formula & space group & theory & result \\
\hline
orthorhombic ordered Ba$_{0.5}$Ca$_{0.5}$Pd$_{5}$ & #47 & r²SCAN & mean Bader basin volume (Ba) 23.3 Å³; mean Bader basin volume (Ca) 13.8 Å³; mean Bader basin volume (Pd) 18.6 Å³ \\
monoclinic Cr$_{4}$OF$_{11}$ & #5 & r²SCAN+U & shear modulus 50.9 GPa; Young's modulus 114 GPa; Poisson ratio 0.12; density 3.93 g/cm³; hydrostatic bulk modulus 45.1 GPa; universal anisotropy index 2.7 \\
cubic Ta$_{3}$Rh & #223 & r²SCAN & mean Bader basin volume (Ta) 15.7 Å³; mean Bader basin volume (Rh) 20.7 Å³ \\
trigonal Cs$_{3}$NaCa$_{2}$F$_{9}$ & #164 & r²SCAN & field gradient Vzz (Na) -0.08 ×10²¹ V/m²; field gradient's asymmetry (Na) 0.00; quadrupole coupling size (Na) 0.195 MHz; highest NQR line (Na) 0.097 MHz; field gradient Vzz (Ca) -0.22 ×10²¹ V/m²; field gradient's asymmetry (Ca) 0.00 \\
orthorhombic MgPdF$_{4}$ & #65 & r²SCAN shifted to the HSE06 gap & onset of direct absorption at 1 per μm 4.18 eV; computed onset above band gap 0.22 eV; onset of direct absorption at 10 per μm 4.35 eV; direct absorption at 589 nm 0.00 per μm; efficiency of an ideal solar cell 0.5 μm thick by direct absorption 0.0 % \\
rhombohedral RbKBa$_{2}$Br$_{6}$ & #146 & r²SCAN+rVV10 & electrons per atom (filled shells, Rb 4p) 6.0; band centre from the valence band top (filled shells, Rb 4p) -8.64 eV; electrons per atom (filled shells, K 3p) 6.0; band centre from the valence band top (filled shells, K 3p) -11.39 eV; electrons per atom (filled shells, Ba 5p) 6.0; band centre from the valence band top (filled shells, Ba 5p) -10.74 eV \\
cubic ThHg$_{2}$Cd & #225 & r²SCAN & states at Fermi level with spin-orbit coupling 0.33 per eV per atom \\
cubic Ba$_{3}$Zn$_{4}$Al$_{4}$ & #217 & r²SCAN & wavelength (dip in reflectance) 660 nm; reflectance (dip in reflectance) 51 % \\
tetragonal BaTcO$_{4}$ & #88 & r²SCAN & largest spin moment within a sphere 0.41 μB \\
orthorhombic ordered Mg$_{2.5}$Zn$_{0.5}$Al & #63 & r²SCAN & electrons per atom (filled shells, Zn 3d) 10; band centre from the Fermi level (filled shells, Zn 3d) -7.94 eV; electrons per atom (filled shells, Al 3p) 3.2; band centre from the Fermi level (filled shells, Al 3p) -3.20 eV \\
TlGaCr2O8 & P-3m1 & r²SCAN & field gradient Vzz (Cr) -0.34 ×10²¹ V/m²; field gradient's asymmetry (Cr) 0.00; quadrupole coupling size (Cr) 1.24 MHz; highest NQR line (Cr) 0.622 MHz \\
monoclinic Y$_{6}$C$_{2}$Te$_{3}$S & #12 & r²SCAN & wavelength (dip in reflectance) 430 nm; reflectance (dip in reflectance) 28 % \\